DFT results

1. Al₂Pt₄LaMg (R-3m), Ga_Al defect, 1/8 substitution: DFT (PBEsol) ΔE_sub 0.6 eV